First-principles data

dissociation of Ir(cyclo[C(CH2CH2)CHCHCHCH])(COD)* into Ir(COD)* and cyclo[C(CH2CH2)CHCHCHCH]* on the Ir(100) surface, cod: 1,5-cyclooctadiene / harmonic transition-state theory on r²SCAN+rVV10//rev-vdW-DF2 (remark: the same calculation in rev-vdW-DF2 missed its lab check on barriers; an adsorbate's ring lies on the surface, and has nearly left its metal; close to its periodic image, so may depend on the cell's size; the barrier may be far too high, as the path may not begin at the reactant's lowest pose; no saddle, as the path falls straight to the products) / log10(kf/s⁻¹) at 200 °C: 6.7 / log10(kf/s⁻¹) at 300 °C: 7.7 / log10(kf/s⁻¹) at 400 °C: 8.4
the reaction SiH3N(CH3)2* → N(CH3)2* + SiH3* on Mo(111) / harmonic transition-state theory on r²SCAN+rVV10//rev-vdW-DF2 (remark: the same calculation in rev-vdW-DF2 missed its lab check on barriers; it probably has a faster way to split; no saddle was found on the path) / log10(kf/s⁻¹) at 200 °C: 11.7 / log10(kf/s⁻¹) at 300 °C: 11.9 / log10(kf/s⁻¹) at 400 °C: 12.1 / log₁₀(k_−1/s⁻¹), reverse step, per site with θ = 1 for each reacting adsorbate, T = 300 °C: -3.1 / base-10 logarithm of the reactive sticking coefficient at 300 °C: 0.0
dissociation of adsorbed SiBr2CH3 to adsorbed CH3 and SiBr2 on Si-terminated HfSi(210) (lattice constants b < c < a) / harmonic transition-state theory on RPBE//rev-vdW-DF2 / log10(kf/s⁻¹) at 200 °C: -1.2 / log10(kf/s⁻¹) at 300 °C: 1.3 / log10(kf/s⁻¹) at 400 °C: 3.0 / log₁₀(k_−1/s⁻¹), reverse step, per site with θ = 1 for each reacting adsorbate, T = 300 °C: 10.5
(CH3)2NNH2(ads) → CH3N(CH2)NH2(ads) + H(ads) on Ru(0001) at a CH2CHCH2 precoverage of 2.9 nm⁻², 1.02 nm² cell / harmonic transition-state theory on optB88-vdW//rev-vdW-DF2 (remark: the same calculation in rev-vdW-DF2 missed its lab check on clean surfaces' barriers; may be too fast, as any rise to the separated fragments isn't counted) / log10(kf/s⁻¹) at 200 °C: 5.0 / log10(kf/s⁻¹) at 300 °C: 6.4 / log10(kf/s⁻¹) at 400 °C: 7.3
dissociation of adsorbed Si3H8 into SiH3SiH2SiH2* and H* on Si-terminated CoSi2(111) bearing 3.4 acetylacetonate per nm², 1.49 nm² cell, acac: acetylacetonate / harmonic transition-state theory on RPBE//rev-vdW-DF2 (remark: the layer has a lower arrangement that the search missed; the reactant is unbound in this method, so this means little) / log10(kf/s⁻¹) at 200 °C: -14.7 / log10(kf/s⁻¹) at 300 °C: -10.2 / log10(kf/s⁻¹) at 400 °C: -7.0
SiH4* → SiH3* + H* on F-precovered, Si-terminated tetragonal MoSi2(112) (16.9 F/nm²), 1.24 nm² cell / harmonic transition-state theory on optB88-vdW//rev-vdW-DF2 (remark: the same calculation in rev-vdW-DF2 missed its lab check on clean surfaces' barriers; the surface itself rearranges; the layer has a lower arrangement that the search missed; the layer rearranges into a higher form than its reference, and a lower one may exist; may include a further rebuilding of the surface) / log10(kf/s⁻¹) at 200 °C: -7.3 / log10(kf/s⁻¹) at 300 °C: -4.2 / log10(kf/s⁻¹) at 400 °C: -2.0
cleavage of RuCl2(CO)3* into RuCl(CO)3* + Cl* on a RuAl(100) slab terminated by Al and pre-covered by 1.9 CH3CH(CH2)CH3 per nm², 1.07 nm² cell / harmonic transition-state theory on RPBE//rev-vdW-DF2 (remark: it may split as it lands; no saddle was found on the path; may be too fast, as any rise to the separated fragments isn't counted) / log10(kf/s⁻¹) at 200 °C: 10.7 / log10(kf/s⁻¹) at 300 °C: 11.2 / log10(kf/s⁻¹) at 400 °C: 11.6
the reaction Rh(acac)(cod)* + O* → Rh(acac)* + cyclo[CH(O)CH2CH2CHCHCH2CH2CH]* on Rh(211) precovered with 7.9 O per nm², 1.78 nm² cell, acac: acetylacetonate, cod: 1,5-cyclooctadiene / harmonic transition-state theory on RPBE//rev-vdW-DF2 (remark: the surface itself rearranges; the layer rearranges into a higher form than its reference, and a lower one may exist; the barrier may be too high, as the path starts above the reactants' lowest state; the barrier may be too low, as DFT didn't follow the whole path; a lower path may have been missed; DFT didn't follow the whole path; may be too fast, as any rise to the separated fragments isn't counted) / log10 of the forward rate constant in s⁻¹ at 200 °C, per site at unit coverages: -37.5 / log10 of the forward rate constant in s⁻¹ at 300 °C, per site at unit coverages: -28.6 / log10 of the forward rate constant in s⁻¹ at 400 °C, per site at unit coverages: -22.4
surface reaction Ni(CH3NC(CH3)NCH2)(ads) → Ni(ads) + CH3NC(CH3)NCH2(ads) on NiAl(100) (Al termination) / harmonic transition-state theory on RPBE//rev-vdW-DF2 (remark: the saddle has no imaginary mode on a rigid slab; an earlier saddle may be higher) / log10(kf/s⁻¹) at 200 °C: 3.0 / log10(kf/s⁻¹) at 300 °C: 4.7 / log10(kf/s⁻¹) at 400 °C: 5.9 / log₁₀(k_−1/s⁻¹), reverse step, per site with θ = 1 for each reacting adsorbate, T = 300 °C: 0.7
reaction CCCHCC* → CCHCC* + C* on Al/Cu-terminated θ-CuAl2(101) / harmonic transition-state theory on rev-vdW-DF2 (remark: this method missed its lab check on barriers; the saddle has no imaginary mode on a rigid slab; the barrier may be too low, as DFT didn't follow the whole path) / log10(kf/s⁻¹) at 200 °C: -5.2 / log10(kf/s⁻¹) at 300 °C: -2.1 / log10(kf/s⁻¹) at 400 °C: 0.2
the reaction Ti(N(CH3)2)2* → Ti(CH3NCH2)(N(CH3)2)* + H* on Si/Ti-terminated Ti5Si3(0001) / harmonic transition-state theory on r²SCAN+rVV10//rev-vdW-DF2 (remark: the same calculation in rev-vdW-DF2 missed its lab check on barriers; run without spin, with rev-vdW-DF2's change with spin added; the program warned about an electronic state) / log10(kf/s⁻¹) at 200 °C: 13.0 / log10(kf/s⁻¹) at 300 °C: 13.1 / log10(kf/s⁻¹) at 400 °C: 13.1 / log₁₀(k_−1/s⁻¹), reverse step, per site with θ = 1 for each reacting adsorbate, T = 300 °C: -3.1